Relaxed structures from a DFT study of CHCHC adsorbed on Al-terminated NiAl(100)

They can include metastable forms and reference structures, such as a clean host or a free molecule. Learned potentials proposed many of the starting structures, and made any amorphous part.

A slab (Al48C3H2Ni36), relaxed in rev-vdW-DF2 with the first 48 atoms held:
89
Lattice="10.3862 0 0 -3.9947 9.5872 0 0 0 25" pbc="T T F"
Al 1.997 0.4 6
Al 5.992 1.198 6
Al -0.399 1.997 6
Al 3.595 2.796 6
Al 7.59 3.595 6
Al 1.198 4.394 6
Al 5.193 5.193 6
Al -1.198 5.992 6
Al 2.796 6.791 6
Al 6.791 7.59 6
Al 0.399 8.389 6
Al 4.394 9.188 6
Ni 0 0 7.44
Ni 3.995 0.799 7.44
Ni 7.989 1.598 7.44
Ni 1.598 2.397 7.44
Ni 5.593 3.196 7.44
Ni -0.799 3.995 7.44
Ni 3.196 4.794 7.44
Ni 7.19 5.593 7.44
Ni 0.799 6.392 7.44
Ni 4.794 7.19 7.44
Ni -1.598 7.989 7.44
Ni 2.397 8.788 7.44
Al 1.997 0.4 8.881
Al 5.992 1.198 8.881
Al -0.399 1.997 8.881
Al 3.595 2.796 8.881
Al 7.59 3.595 8.881
Al 1.198 4.394 8.881
Al 5.193 5.193 8.881
Al -1.198 5.992 8.881
Al 2.796 6.791 8.881
Al 6.791 7.59 8.881
Al 0.399 8.389 8.881
Al 4.394 9.188 8.881
Ni 0 0 10.321
Ni 3.995 0.799 10.321
Ni 7.989 1.598 10.321
Ni 1.598 2.397 10.321
Ni 5.593 3.196 10.321
Ni -0.799 3.995 10.321
Ni 3.196 4.794 10.321
Ni 7.19 5.593 10.321
Ni 0.799 6.392 10.321
Ni 4.794 7.19 10.321
Ni -1.598 7.989 10.321
Ni 2.397 8.788 10.321
Al 5.959 1.219 11.732
Al -0.363 1.975 11.723
Al 7.555 3.62 11.723
Al 4.426 9.166 11.732
Al 2.029 0.377 11.795
Al 3.583 2.808 11.797
Al 1.214 4.396 11.79
Al 5.16 5.213 11.795
Al -1.202 6.007 11.789
Al 2.784 6.784 11.799
Al 6.806 7.583 11.797
Al 0.398 8.375 11.798
Ni 8.001 1.616 13.052
Ni -0.842 3.93 13.092
Ni 2.44 8.853 13.113
Ni 0.011 0.007 13.212
Ni 5.594 3.209 13.213
Ni 4.028 0.801 13.334
Ni 1.593 2.353 13.276
Ni 7.151 5.572 13.275
Ni 0.769 6.346 13.348
Ni 4.783 7.223 13.335
Ni 3.138 4.861 13.395
Ni -1.513 7.962 13.394
Al 1.99 0.385 14.647
Al 6.086 1.235 14.577
Al -0.473 1.981 14.58
Al 3.622 2.809 14.633
Al 7.603 3.522 14.58
Al 5.183 5.182 14.647
Al 6.792 7.62 14.632
Al 4.391 9.289 14.577
Al 1.126 4.241 14.653
Al -1.312 5.866 14.651
Al 2.784 6.944 14.69
Al 0.546 8.435 14.69
C 0.323 5.681 15.67
C 1.636 7.646 16.283
C 0.885 6.521 16.644
H 2.056 8.275 17.08
H 0.716 6.265 17.705

A slab (Al48C3H2Ni36), relaxed in rev-vdW-DF2 with the first 48 atoms held:
89
Lattice="10.3862 0 0 -3.9947 9.5872 0 0 0 25" pbc="T T F"
Al 1.997 0.4 6
Al 5.992 1.198 6
Al -0.399 1.997 6
Al 3.595 2.796 6
Al 7.59 3.595 6
Al 1.198 4.394 6
Al 5.193 5.193 6
Al -1.198 5.992 6
Al 2.796 6.791 6
Al 6.791 7.59 6
Al 0.399 8.389 6
Al 4.394 9.188 6
Ni 0 0 7.44
Ni 3.995 0.799 7.44
Ni 7.989 1.598 7.44
Ni 1.598 2.397 7.44
Ni 5.593 3.196 7.44
Ni -0.799 3.995 7.44
Ni 3.196 4.794 7.44
Ni 7.19 5.593 7.44
Ni 0.799 6.392 7.44
Ni 4.794 7.19 7.44
Ni -1.598 7.989 7.44
Ni 2.397 8.788 7.44
Al 1.997 0.4 8.881
Al 5.992 1.198 8.881
Al -0.399 1.997 8.881
Al 3.595 2.796 8.881
Al 7.59 3.595 8.881
Al 1.198 4.394 8.881
Al 5.193 5.193 8.881
Al -1.198 5.992 8.881
Al 2.796 6.791 8.881
Al 6.791 7.59 8.881
Al 0.399 8.389 8.881
Al 4.394 9.188 8.881
Ni 0 0 10.321
Ni 3.995 0.799 10.321
Ni 7.989 1.598 10.321
Ni 1.598 2.397 10.321
Ni 5.593 3.196 10.321
Ni -0.799 3.995 10.321
Ni 3.196 4.794 10.321
Ni 7.19 5.593 10.321
Ni 0.799 6.392 10.321
Ni 4.794 7.19 10.321
Ni -1.598 7.989 10.321
Ni 2.397 8.788 10.321
Al 3.627 2.774 11.732
Al 1.166 4.415 11.732
Al 5.229 5.171 11.723
Al 2.762 6.816 11.723
Al 1.986 0.392 11.798
Al 6.007 1.192 11.798
Al -0.402 1.984 11.798
Al 7.621 3.573 11.796
Al -1.21 6.003 11.798
Al 6.806 7.591 11.788
Al 0.367 8.409 11.796
Al 4.389 9.202 11.788
Ni 1.641 2.461 13.114
Ni 3.208 4.811 13.053
Ni 4.751 7.127 13.091
Ni 5.603 3.203 13.212
Ni 0.801 6.404 13.212
Ni 3.984 0.83 13.334
Ni -0.766 3.997 13.334
Ni 7.185 5.55 13.278
Ni 2.359 8.767 13.279
Ni 6.362 9.543 13.339
Ni 8.074 1.57 13.396
Ni -1.657 8.057 13.396
Al 5.993 1.228 14.633
Al 3.592 2.896 14.577
Al 7.583 3.581 14.648
Al 1.291 4.43 14.577
Al 5.12 5.177 14.579
Al -1.171 6.005 14.633
Al 2.81 6.717 14.579
Al 0.389 8.377 14.648
Al 1.983 0.55 14.689
Al -0.255 2.042 14.689
Al 6.717 7.442 14.652
Al 4.286 9.062 14.652
C 5.909 8.864 15.688
C 0.833 1.248 16.282
C 0.083 0.125 16.651
H 1.254 1.88 17.077
H 6.308 9.465 17.715

A slab (Al48C3H2Ni36), relaxed in rev-vdW-DF2 with the first 48 atoms held:
89
Lattice="10.3862 0 0 -3.9947 9.5872 0 0 0 25" pbc="T T F"
Al 1.997 0.4 6
Al 5.992 1.198 6
Al -0.399 1.997 6
Al 3.595 2.796 6
Al 7.59 3.595 6
Al 1.198 4.394 6
Al 5.193 5.193 6
Al -1.198 5.992 6
Al 2.796 6.791 6
Al 6.791 7.59 6
Al 0.399 8.389 6
Al 4.394 9.188 6
Ni 0 0 7.44
Ni 3.995 0.799 7.44
Ni 7.989 1.598 7.44
Ni 1.598 2.397 7.44
Ni 5.593 3.196 7.44
Ni -0.799 3.995 7.44
Ni 3.196 4.794 7.44
Ni 7.19 5.593 7.44
Ni 0.799 6.392 7.44
Ni 4.794 7.19 7.44
Ni -1.598 7.989 7.44
Ni 2.397 8.788 7.44
Al 1.997 0.4 8.881
Al 5.992 1.198 8.881
Al -0.399 1.997 8.881
Al 3.595 2.796 8.881
Al 7.59 3.595 8.881
Al 1.198 4.394 8.881
Al 5.193 5.193 8.881
Al -1.198 5.992 8.881
Al 2.796 6.791 8.881
Al 6.791 7.59 8.881
Al 0.399 8.389 8.881
Al 4.394 9.188 8.881
Ni 0 0 10.321
Ni 3.995 0.799 10.321
Ni 7.989 1.598 10.321
Ni 1.598 2.397 10.321
Ni 5.593 3.196 10.321
Ni -0.799 3.995 10.321
Ni 3.196 4.794 10.321
Ni 7.19 5.593 10.321
Ni 0.799 6.392 10.321
Ni 4.794 7.19 10.321
Ni -1.598 7.989 10.321
Ni 2.397 8.788 10.321
Al 5.955 1.221 11.723
Al -0.367 1.977 11.732
Al 7.558 3.617 11.732
Al 4.429 9.163 11.723
Al 2.009 0.388 11.798
Al 3.564 2.819 11.796
Al 1.201 4.408 11.798
Al 5.178 5.2 11.798
Al -1.187 5.999 11.798
Al 2.801 6.776 11.789
Al 6.824 7.57 11.796
Al 0.384 8.388 11.788
Ni 7.977 1.58 13.052
Ni -0.842 3.93 13.114
Ni 2.44 8.852 13.092
Ni 5.581 3.189 13.213
Ni 6.39 9.574 13.213
Ni 4 0.842 13.278
Ni 1.564 2.395 13.334
Ni 7.202 5.561 13.335
Ni 0.827 6.436 13.341
Ni 4.832 7.212 13.278
Ni 3.111 4.822 13.396
Ni -1.539 7.922 13.395
Al 1.971 0.387 14.633
Al 6.066 1.215 14.579
Al -0.493 1.961 14.577
Al 3.601 2.811 14.648
Al 7.592 3.495 14.577
Al 5.192 5.163 14.633
Al 6.802 7.602 14.648
Al 4.381 9.261 14.579
Al 1.053 4.349 14.689
Al -1.184 5.841 14.69
Al 2.906 6.916 14.651
Al 0.474 8.538 14.651
C 1.279 7.11 15.682
C -0.034 5.141 16.284
C 0.718 6.263 16.649
H -0.453 4.508 17.079
H 0.89 6.511 17.712
